Compound  Symmetry  Method  E_f [eV per atom]
Sc2SbP  R-3m  r²SCAN  -1.37